| crystal | symmetry | method | remark | top optical phonon [cm⁻¹] |
|---|---|---|---|---|
| Sr$_{2}$Ca$_{3}$P$_{4}$ | P2$_{1}$/c | DFT-r2SCAN | without LO-TO splitting | 384 |
| BaGaTeO$_{6}$ | P-31c | DFT-r2SCAN | without LO-TO splitting | 687 |
| La$_{2}$AgAlTe$_{5}$ | Cmc2$_{1}$ | r2SCAN+rVV10 | without LO-TO splitting | 355 |
| Ba$_{5}$Zn$_{2}$(BO$_{3}$)$_{4}$F$_{2}$ | C2/c | DFT-r2SCAN | without LO-TO splitting | 1347 |
| HgCd$_{2}$Te$_{2}$Se | Cmc2$_{1}$ | r2SCAN+rVV10 | without LO-TO splitting | 185 |
| Ba$_{2}$RhNbO$_{6}$ | Fm-3m | DFT-r2SCAN | without LO-TO splitting | 774 |
| Mn3SiO4F2 | Pnma | r2SCAN+U | without LO-TO splitting | 953 |
| YAuGeS3 | Pnma | DFT-r2SCAN | without LO-TO splitting | 377 |
| WO(P$_{2}$O$_{7}$) | C2/m | r2SCAN+rVV10 | without LO-TO splitting | 1309 |
| SrCa$_{4}$P$_{8}$ | C2/m | DFT-r2SCAN | without LO-TO splitting | 464 |
| Ba$_{2}$AgAs | Fm-3m | r2SCAN+rVV10 | without LO-TO splitting | 102 |
| Cd2(OH)3Cl | Pnma | DFT-r2SCAN | without LO-TO splitting | 3758 |
| Remeika phase Y$_{3}$Co$_{4}$Ge$_{13}$ | - | DFT-r2SCAN | has imaginary modes; without LO-TO splitting | 277 |
| Pu(SO$_{4}$)(TeO$_{3}$) | P2$_{1}$/c | r2SCAN+rVV10 | without LO-TO splitting | 1205 |
| SrZr$_{4}$(AsO$_{4}$)$_{6}$ | R-3 | DFT-r2SCAN | without LO-TO splitting | 1000 |
| Ag$_{5}$(PO$_{4}$)Se | P4/nmm | DFT-r2SCAN | without LO-TO splitting | 1000 |
| orthorhombic TbNi4Si | Cmmm | DFT-r2SCAN | without LO-TO splitting | 385 |
| NaVF$_{4}$ | P2$_{1}$/c | r2SCAN+U | without LO-TO splitting | 623 |
| zinc hydrogen sulfate (Zn(HSO$_{4}$)$_{2}$) | P2$_{1}$/c | DFT-r2SCAN | without LO-TO splitting | 3254 |
| SrCaMg$_{2}$F$_{8}$ | I-4 | DFT-r2SCAN | without LO-TO splitting | 521 |
| Sb$_{4}$Se$_{3}$S$_{3}$ | Pmc2$_{1}$ | r2SCAN+rVV10 | without LO-TO splitting | 312 |
| Zn$_{2}$Mn$_{2}$Nb$_{2}$O$_{9}$ | P-3c1 | r2SCAN+U | without LO-TO splitting | 784 |
| Ba$_{2}$Ta$_{2}$O$_{7}$ | C2/m | DFT-r2SCAN | without LO-TO splitting | 924 |
| alpha-copper(II) nitrate | - | DFT-r2SCAN | without LO-TO splitting | 1528 |
| RbPrS2 | R-3m | r2SCAN+rVV10 | without LO-TO splitting | 259 |
| C$_{8}$H$_{14}$O$_{12}$Sr$_{2}$ | P2$_{1}$/c | r2SCAN+rVV10 | without LO-TO splitting | 3636 |
| Mg2NiF6 | P42/mnm | r2SCAN+U | without LO-TO splitting | 576 |
| C2H6K3O8P | P-1 | r2SCAN+rVV10 | without LO-TO splitting | 3563 |
| SrHf(PO4)2 | C2/c | DFT-r2SCAN | without LO-TO splitting | 1204 |
| Pd$_{2}$HfF$_{8}$ | C2/m | DFT-r2SCAN | without LO-TO splitting | 625 |
| Na5InS4 | P21/m | DFT-r2SCAN | without LO-TO splitting | 314 |
| Cu3CdTi4O12 | Im-3 | DFT-r2SCAN | without LO-TO splitting | 729 |